According to r2SCAN meta-GGA, an O atom (bonded to 1 In and 2 Ga; to 2 In and 1 Ga without the defect; 2.70 Å from the defect) at interstitial H (charge -1; as a hydroxyl; nearest metals In at 2.6 Å, In at 2.6 Å, Ga at 2.8 Å, Ga at 2.9 Å and In at 2.9 Å) in amorphous In-Ga-O with In:Ga = 2:1 (remark: such values missed their lab check; a learned potential made the glass; it may ionize in a larger cell; metals trap two of the electrons, and in HSE06 such forms are almost never as stable as charge +1; includes a lasting rearrangement of the glass) has a C_Q(¹⁷O) of 6.70 MHz and an asymmetry parameter of the nuclear quadrupole interaction of 0.30. According to PBEsol on r2SCAN geometries, one impact of a neutral 35 eV Ar atom on restructured form of amorphous Al<sub>2</sub>O<sub>3</sub> with F (normal incidence, aimed 0.1 Å from the highest atom (F), path passing 0.07 Å from F 1.3 Å above the top and 0.98 Å from Al at the top, slab at 0 K, at peak force on the projectile) (remark: not checked against measurements; one trajectory, not a mean; a learned potential made the glass) has a potential energy V (zero for the slab at rest with the projectile far away) of 13.19 eV. According to rev-vdW-DF2, AlH(CH<sub>3</sub>)<sub>2</sub> on the Al/Co-terminated (110) surface of CoAl at an initial CH<sub>2</sub>CHCH<sub>2</sub> coverage of 3.3 nm⁻² (0.91 nm² of surface per periodic cell) has an adsorbate net charge from Bader charge analysis of 0.14 e, a work function shift upon adsorption of 0.32 eV and a highest-frequency harmonic mode of the adsorbate of 3063 cm⁻¹. At the rev-vdW-DF2 level, SiH3Cl adsorbed on Ni/Si-terminated NiSi(111) precovered with 1.9 acac per nm² (1.54 nm² cell, acac: acetylacetonate) shows an adsorbate net charge from Bader charge analysis of -0.04 e, a work function shift upon adsorption of 0.14 eV and a highest-frequency harmonic mode of the adsorbate of 2192 cm⁻¹. At the r2SCAN ΔSCF on r2SCAN+rVV10 geometries level, a surface In atom (bonded to 4 O, and to Cl of the adsorbate; 1.6 Å below the adsorbate-free surface's top heavy atom) beside reacted HfCl4 (split into Cl3Hf (on In and O) and Cl (on In)) on bixbyite-phase In<sub>2</sub>O<sub>3</sub>(111) after hydroxylation, with 3.4 OH/nm² in bridging positions (at a coverage of 0.56/nm²) (remark: its lab check passed, but had no case like this; other products may be lower) shows a XPS chemical shift of In 3d5/2 from the substrate component of 0.55 eV, an In 3d5/2 BE shift from the substrate line (initial-state part only) of 0.51 eV and an In 3d5/2 final-state shift vs. the substrate line of 0.04 eV. At the r2SCAN on HSE06 geometries level, a Ga-site vacancy next to a Se dopant on an As site in zincblende gallium monoarsenide (charge 0, spin 1, about Cs symmetry, nucleus: As with 4 Ga at 2.45 to 2.48 Å, 4.09 Å from the atom with the most spin, mean of 2 alike) (remark: the ground state is unsure) shows a ⁷⁵As nuclear quadrupole coupling constant of 14.0 MHz and a N↑ − N↓ in the atom's Voronoi cell of 0.045 electrons. At the TASK on r2SCAN geometries level, Nb_Ge-doped rutile-type GeO<sub>2</sub> (P42/mnm) at 4.17% Ge-site occupancy (1.5×10^21 cm^-3) (periodic neutral impurities, r2SCAN lattice of the undoped host, spin-orbit coupling neglected) (remark: not checked against measurements; other states lie between the host-like edges) shows a calculated eigenvalue gap between occupied and empty bands of the doped system on the k-mesh used of 0.846 eV. According to PBEsol ΔSCF on HSE06 geometries, an O atom (bonded to 1 H at 0.97 Å, 1 Zn at 1.96 Å and 1 Hf at 2.18 Å; bonded to the added H; 0.7 Å into the amorphous InGaZn4O7 from the interface) at an O vacancy with added 2 H (charge +4; 2.0 Å into the amorphous InGaZn4O7 from the interface) in a stack of amorphous HfO<sub>2</sub> on an amorphous InGaZn<sub>4</sub>O<sub>7</sub> substrate (remark: atoms' shifts narrowly missed their lab check; one small model of the interface; includes a wider rearrangement of the stack; the passivant doesn't stay bonded at the defect) has an O 1s core-level shift relative to the same atom in the defect-free structure of 2.10 eV, an O 1s chemical shift due to initial-state effects, relative to the same atom in the defect-free system of 1.49 eV and a screening part of the defect-induced O 1s core-level shift (same atom, with vs. without the defect) of 0.61 eV.